Computed values

When NaZnP (P-6m2) is calculated with RPA@r2SCAN, the ΔE$_{f}$ is -0.51 eV atom⁻¹.
When CsAlC$_{2}$S$_{3}$O$_{3}$ (P1) is calculated with PBEsol, the ΔE$_{f}$ is -1.09 eV atom⁻¹.
When Ag$_{2}$CdSnS$_{2}$Se$_{2}$ (Fmm2) is calculated with r²SCAN, the ΔE$_{f}$ is -0.43 eV atom⁻¹.
When AlCoB (P4/nmm) is calculated with PET-OMat-S (machine-learned potential), the ΔE$_{f}$ is -0.28 eV atom⁻¹.